DFT results

## NbHfSr2O6 (P4/mmm)
PBEsol+U results
density of states N(E) averaged over approximately E$_{F}$ ± 0.2 eV: 0.226 states/eV per atom

## Pb2F2ClBr (P4mm), -1.5% uniaxial strain along [100]
r2SCAN meta-GGA results
calculated E$_{g}$: 3.47 eV

## GeBiInTe$_{4}$, 2D form, in-plane strain: +1%, biaxial
PBE0 results
remark: doubtful
EA: 4.22 eV

## Al$_{3}$AsSb$_{2}$ (Imm2), (001) plane strained biaxially by +2.4%
HSE06@PBE results
calculated min. direct gap: 1.674 eV

## TiMo (C2/m), +2.25% strain along [001], no Poisson relaxation
DFT-LDA results
average distance from each atom to its closest neighbor: 2.647 angstrom
smallest first-neighbour distance of titanium: 2.636 angstrom
distance from Ti to its farthest first-shell neighbor: 3.415 angstrom

## Sc$_{3}$Al$_{2}$N$_{5}$ (C2/m), (100) plane strained biaxially by +1.5%
r2SCAN meta-GGA results
m$_{e}$*: 0.37 m_0

## InGaN2 (P3m1), +2.4% shear strain between [0001] and [1-100]
DFT (PBEsol) results
average distance from each atom to its closest neighbor: 1.992 angstrom
smallest first-neighbour distance of nitrogen: 1.923 angstrom
distance from N to its farthest first-shell neighbor: 2.171 angstrom

## Au$_{2}$PdSn (Fm$\bar{3}$m), with the lattice vectors of Au$_{2}$NiSn
DFT-LDA results
calculated E$_{g}$: 0.00 eV

## HfSiC$_{2}$ (R3m)
DFT (PBEsol) results
remark: doubtful
static ε$_{r}$: 17.2

## W2MoCrN4 (P3m1)
DFT (PBE) results
remark: doubtful
cell parameter a: 2.843 angstrom
lattice constant c: 11.18 angstrom
D$_{calc}$: 12.13 g cm⁻³
average distance from each atom to its closest neighbor: 2.130 angstrom
smallest first-neighbour distance of chromium: 2.051 angstrom
distance from Cr to its farthest first-shell neighbor: 2.136 angstrom

## SrAl$_{2}$Si$_{2}$ (P$\bar{3}$m1), uniaxial [0001] strain of +2%
DFT (PBEsol) results
wavenumber of the lowest-lying optical phonon at the Brillouin zone centre (negative if imaginary): 106.5 cm-1

## RhGe (Pm$\bar{3}$m), +6.75% [110]/[001] shear strain
DFT (PBE) results
density of states N(E) averaged over approximately E$_{F}$ ± 0.2 eV: 1.193 states/eV per atom
⟨v$_{F}$⟩: 3.350 10⁵ m/s
strain energy per atom: 7.704 meV atom⁻¹
shear stress component: 2.626 GPa